Simulation summary

According to LDA, the (010) face of RuSbAs (space group P2<sub>1</sub>/c, #14) (16.1 Å thick film) (remark: doubtful: it includes the strain energy of another functional's geometry) has an E<sub>surf</sub> of 1.53 J/m2.
At the EAM (force field) level, the (100) surface of Ti6CoCu (space group I4/mmm) (10.5 Å film) shows an E<sub>surf</sub> of 1.49 J/m2.
At the HSE06 level, Ta3NbB4 (space group Pm-3m) shows a density of states N(E) averaged over approximately E<sub>F</sub> ± 0.4 eV of 0.148 states/eV per atom, a G<sub>VRH</sub> of 165.4 GPa, an E<sub>Hill</sub> of 410.7 GPa, a maximum zone-centre vibrational frequency of the computational cell of 606.8 cm^-1, a formation energy referenced to the Fm-3m phases of TaB and NbB of -0.894 meV atom⁻¹ and a ν<sub>VRH</sub> of 0.242.
According to r2SCAN+D3(BJ), In<sub>Al</sub> (7-fold site) in Mg<sub>2</sub>La<sub>3</sub>Al<sub>7</sub> (space group R-3m, #166) (1 of 28 replaced) has an energy of substitution of -0.07 eV.
At the HSE06 level, the (10-11) face of hexagonal TaB<sub>2</sub> (4.1 Å thick film) shows a work function Φ of 4.74 eV. When TaB2 (P6/mmm) is measured, the work function is 4.06 eV (extrapolated to 0 K from linear high-temperature dependence).
According to MACE-MPA-0 (machine-learned potential), neutral v<sub>Fe</sub> (site 1 of 3) in Fe<sub>5</sub>NiB<sub>6</sub> (space group Amm2, #38) (36-atom cell, chemical potentials of the pure elements) has a formation enthalpy of 1.71 eV.
According to r²SCAN, Pb<sub>Sb</sub> (3-fold site) in a sheet of Sc<sub>2</sub>Sb<sub>2</sub>Se<sub>3</sub>Te<sub>3</sub> (12.5% Pb substitution) (remark: doubtful) has a work function Φ of 5.12 eV.
At the PET-OMat-S (machine-learned potential) level, BeZnS2 (space group Cm) (remark: without LO-TO splitting) shows a highest-frequency Γ mode without LO–TO splitting of 553 cm^-1.
At the HSE06 level, Li<sub>Zn</sub> in CaZn (space group R-3m, #166) (1 of 14 replaced) shows a density of states N(E) averaged over approximately E<sub>F</sub> ± 0.4 eV of 0.637 states/eV per atom.
According to HSE06, Bi substituting for Cu in 2H-YCuO2 (space group P63/mmc) (1 in 8) (remark: doubtful: it includes the strain energy of another functional's geometry) has an energy of substitution of 2.43 eV.
According to HSE06, neutral v<sub>Ba</sub> in cubic BaOsO<sub>3</sub> (35-atom cell, chemical potentials of the pure elements) (remark: doubtful: it includes the strain energy of another functional's geometry) has a formation enthalpy of 5.05 eV.
At the PBEsol level, AlNbO<sub>4</sub> (space group P2<sub>1</sub>2<sub>1</sub>2, #18) shows a heat of formation of -2.87 eV atom⁻¹.
According to optB88-vdW, neutral Y<sub>Te</sub> (site 1 of 2) in Y<sub>4</sub>IrTe<sub>3</sub> (space group Cmmm, #65) (32-atom simulation cell) has a density of states N(E) averaged over approximately E<sub>F</sub> ± 0.4 eV of 0.686 states/eV per atom.
At the PBEsol level, the (110) face of YSc<sub>2</sub>InN<sub>4</sub> (space group Imma, #74) (11.5 Å thick film) shows a CBM depth below vacuum of 2.72 eV.
According to LDA, Ir8Al (space group I4/mmm) (remark: doubtful: it includes the strain energy of another functional's geometry) has a heat of formation of -0.12 eV atom⁻¹.
According to vdW-DF-C09, an isolated sheet of FeNb<sub>2</sub>S<sub>6</sub> has a density of states N(E) averaged over approximately E<sub>F</sub> ± 0.4 eV of 0.418 states/eV per atom, a near-E<sub>F</sub> spin polarization of -57.10 % and a largest local spin magnetic moment μ<sub>spin</sub> of 2.163 Bohr magnetons.
At the mBEEF level, Ba3La4O9 (space group R3) (remark: doubtful) shows a hole effective mass (harmonic mean over directions) of 2.469 m_e.
At the r²SCAN level, the (11-20) face of MgTiN<sub>2</sub> (space group R-3m, #166) (10.5 Å thick film) shows a calculated band gap E<sub>g</sub> of 0.86 eV.
According to DSH, CsSc2F7 (space group Cmmm) has a calculated largest energy gap near the Fermi level of 11.72 eV and a calculated E<sub>LUMO</sub> − E<sub>HOMO</sub> of 11.72 eV.
According to HISS, RhIn<sub>2</sub> (space group I4/mcm, #140) has a density of states N(E) averaged over approximately E<sub>F</sub> ± 0.4 eV of 0.355 states/eV per atom.
At the HSE06 level, a neutral B interstitial in ScGe3 (space group Cmcm) (32-atom cell) shows a density of states N(E) averaged over approximately E<sub>F</sub> ± 0.4 eV of 0.235 states/eV per atom.
According to HSE06+D3(BJ), an isolated sheet of Hf<sub>3</sub>VS<sub>4</sub>Se<sub>4</sub> (space group Pm, #6) (number of layers: 1) has a largest local spin magnetic moment μ<sub>spin</sub> of 1.323 Bohr magnetons.
At the r2SCAN+SOC level, ZrInTe (space group P4/nmm, #129) shows a density of states N(E) averaged over approximately E<sub>F</sub> ± 0.4 eV of 0.519 states/eV per atom.
According to HSE06, neutral Mg<sub>Zn</sub> (site 4 of 4) in MgHgZn<sub>4</sub>S<sub>6</sub> (space group P3m1, #156) (36-atom simulation cell) has a calculated largest energy gap near the Fermi level of 2.123 eV and a calculated E<sub>LUMO</sub> − E<sub>HOMO</sub> of 2.123 eV.